Computed values

Re₂N in P6₃/mmc, No. 194
functional: DFT-PBEsol
computed energy gap: 0.00 eV

palladium diarsenide (PdAs₂) in I4/mmm, No. 139, two-dimensional crystal, 3 layers
functional: PBE+D3(BJ)
remark: doubtful
density of electronic states g(E) within roughly 0.2 eV on either side of the Fermi level: 0.409 states/eV per atom

NbWS₂Se₂ in Pm, No. 6
functional: rev-vdW-DF2
volume per atom: 20.2 Å^3/atom

AuInTe₂ in P3m1, No. 156
functional: MACE-MPA-0 (machine-learned potential)
volume per atom: 36.0 Å^3/atom

Cd₃SeTe₂ in Imm2, No. 44
functional: bond-order (force field)
volume per atom: 31.7 Å^3/atom

reidite (zirconium(IV) silicate), (001) surface, 5.3 Å film
functional: DFT-PBE
VBM depth below vacuum: 7.35 eV

Cu₃Al₂(100) surface in C2/m, No. 12, 3.5 Å film
functional: DFT-PBE
workfunction: 4.25 eV

RbLuOS in R3m, (11-20) surface, 5.5 Å film
functional: DFT-PBEsol
VBM depth below vacuum: 3.87 eV

WTiO₄(100) surface in I4̄m2, No. 119, 5.9 Å film
functional: DFT (r2SCAN)
density of electronic states g(E) within roughly 0.2 eV on either side of the Fermi level: 0.465 states/eV per atom

lead(II) titanate (PbTiO₃) in Cmm2, No. 35, under -2.4% of biaxial strain in the (110) plane
functional: hybrid DFT (HSE06)
computed largest gap near E_F: 3.034 eV
computed energy gap between occupied and unoccupied states: 3.034 eV

As₂Sb₂Se₃Te₃ in Cm, No. 8, neutral vacant tellurium site (site 2 of 3), 30-atom cell, from the pure elements
functional: SevenNet-l3i5 (machine-learned potential)
remark: doubtful: it includes the strain energy of another functional's geometry
defect formation enthalpy ΔH_f: 0.52 eV

PdPtAs4 in P21/c
functional: PET-OMAD-S (machine-learned potential)
formation enthalpy: -0.43 eV per atom